Computed values

Crystal	Space group	Theory	Result
Sr3RhCmO6	R-3c	r²SCAN	mean Bader charge (Sr) 1.58 e; mean Bader charge (Rh) 1.18 e; mean Bader charge (Cm) 1.91 e; mean Bader charge (O) -1.31 e
PbKRbBr4	I4mm	r²SCAN+rVV10	distance to the next valence band 1.09 eV
CdGe5Br12	C2/m	r²SCAN+rVV10	electrons per atom (filled shells, Cd 4d) 10; band centre from the valence band top (filled shells, Cd 4d) -7.95 eV; electrons per atom (filled shells, Ge 4s) 2.0; band centre from the valence band top (filled shells, Ge 4s) -6.06 eV; electrons per atom (filled shells, Ge 4p) 1.6; electrons per atom (filled shells, Br 4p) 5.3
AuIr5Y6	Immm	r²SCAN	plasma frequency 4.83 eV; rms Fermi velocity 6.84 ×10⁵ m/s; resistivity times mean free path 15.0 ×10⁻¹⁶ Ω m²; lowest plasma frequency 3.60 eV; highest plasma frequency 5.41 eV; resistivity times mean free path along best axis 12.3 ×10⁻¹⁶ Ω m²
ZnTaTi2	P4/mmm	r²SCAN	electrons per atom (filled shells, Ti 3d) 3.0; band centre from the Fermi level (filled shells, Ti 3d) -1.36 eV; electrons per atom (filled shells, Ta 5d) 4.1; band centre from the Fermi level (filled shells, Ta 5d) -1.77 eV; electrons per atom (filled shells, Zn 3d) 9.9; band centre from the Fermi level (filled shells, Zn 3d) -7.27 eV
TlRbSe5	Cm	r²SCAN+rVV10	bulk over shear modulus 2.22; longitudinal sound speed 2.66 km/s; transverse sound speed 1.41 km/s; mean sound speed 1.58 km/s; Debye temperature 153 K; minimum lattice thermal conductivity 0.32 W/(m K)
Cu3GdPb2Sr2O8	P4/mmm	r²SCAN+U	nearest neighbours (Cu–O) 1.86 Å; nearest neighbours (Pb–O) 2.15 Å; nearest neighbours (Gd–O) 2.42 Å; nearest neighbours (Sr–O) 2.57 Å
NpCr2K2S6	C2/m	r²SCAN	calculated least direct gap 1.10 eV
K2PdPtO4	Amm2	r²SCAN	sizes of spin moments (with spin-orbit coupling, Pt) 0.47 μB; sizes of spin moments (with spin-orbit coupling, O) 0.21 μB
CrBaSe3	C222_1	r²SCAN+rVV10	states at the Fermi level 0.51 per eV per atom
AlCuLa	Pnma	r²SCAN	reflectance (450 nm) 62 %; reflectance (550 nm) 59 %; reflectance (633 nm) 57 %; reflectance (650 nm) 57 %
InNi4Ca2Ge3	P-4m2	r²SCAN	plasma frequency 4.47 eV; rms Fermi velocity 4.66 ×10⁵ m/s; resistivity times mean free path 11.9 ×10⁻¹⁶ Ω m²; lowest plasma frequency 3.62 eV; highest plasma frequency 4.85 eV; resistivity times mean free path along best axis 9.80 ×10⁻¹⁶ Ω m²
GaV2C	R3m	r²SCAN	unscreened plasma energy of free electrons 4.05 eV; least unscreened plasma energy over polarisations 2.12 eV; lowest plasmon 18.08 eV; sunlight absorbed by an opaque piece 47 %; daylight through a 10 nm film 24 %; width of hyperbolic range 0.00 eV
Mn3NbTa2	P4/mmm	r²SCAN	elastic constant (C11) 488 GPa; elastic constant (C12) 126 GPa; elastic constant (C13) 126 GPa; elastic constant (C33) 486 GPa; elastic constant (C44) 92.0 GPa; elastic constant (C66) 92.4 GPa
Hg2MgLi3	P-3m1	r²SCAN	field gradient Vzz (Mg) 0.22 ×10²¹ V/m²; field gradient's asymmetry (Mg) 0.00; quadrupole coupling size (Mg) 1.07 MHz; highest NQR line (Mg) 0.322 MHz
Ni2MgYGe2	P-3m1	r²SCAN	interband ε2 (0.5 eV) 41; interband ε2 (0.75 eV) 25; interband ε2 (1 eV) 21; interband ε2 (1.25 eV) 15; interband ε2 (1.5 eV) 12; interband ε2 (2 eV) 10
Al9Rh3Ca2	C2/c	r²SCAN	resistivity times mean free path along worst axis 46.7 ×10⁻¹⁶ Ω m²
AlMg16La2	R3m	r²SCAN	electrons per atom (filled shells, La 5d) 3.1; band centre from the Fermi level (filled shells, La 5d) -1.27 eV; electrons per atom (filled shells, La 4f) 0.1; band centre from the Fermi level (filled shells, La 4f) -0.84 eV; electrons per atom (filled shells, Al 3p) 3.5; band centre from the Fermi level (filled shells, Al 3p) -2.15 eV
Ga4PdLa5	P4/mmm	r²SCAN	field gradient Vzz (Pd) -3.49 ×10²¹ V/m²; field gradient's asymmetry (Pd) 0.00; quadrupole coupling size (Pd) 55.6 MHz; highest NQR line (Pd) 16.7 MHz
In2Y6C	Fm-3m	r²SCAN	electrons per atom (filled shells, C 2p) 3.3; band centre from the Fermi level (filled shells, C 2p) -2.89 eV
Au4Ca2Sr	Immm	r²SCAN	formation energy -0.84 eV per atom
C6H6N4S2	P2_1/c	r²SCAN+rVV10	electrons per atom (filled shells, S 3p) 3.8; band centre from the valence band top (filled shells, S 3p) -4.21 eV
SmAuSn	P63mc	r²SCAN	resistivity times mean free path along worst axis 168 ×10⁻¹⁶ Ω m²
Mg4CsAsP2	P4/mmm	r²SCAN+rVV10 shifted to the HSE06 gap	refractive index at 589 nm (across c) 2.80; refractive index at 589 nm (along c) 2.74